First-principles data

GeSiO4 (Cmmm, #65), +1% uniaxial strain along [100] | DFT (PBE) | volume: 8.9 Å³/atom